Calculated properties

formula  case  theory  Cr–O bond length to the ligand's alcohol group [Å]  Cr–N(amine) distance [Å]  r_min(Cr–O_water) [Å]  maximum Cr–O distance to coordinated water [Å]
[Cr(C2H6NO)(H2O)4]²⁺ dissolved in water  octahedral, quartet, ligand bound by 1 alcohol O and 1 amine N; ligand, in any protonation state: ethanolamine  B3LYP-D4/C-PCM with no outer waters  1.862  2.060  2.027  2.079